Q: What does the study of doping limits (r2SCAN+rVV10, against HSE06's band edges) give for Ba3AlSb3 [Cmce, No. 64]?
A: The n-type doping limit below the conduction-band bottom is -0.18 eV and the p-type doping limit above the valence-band top is -0.07 eV.

Task: estimate the the study of doping limits (r2SCAN, against HSE06's band edges) result for orthorhombic perovskite neodymium indate.
Answer: n-type doping limit below the conduction-band bottom 0.25 eV and p-type doping limit above the valence-band top 0.70 eV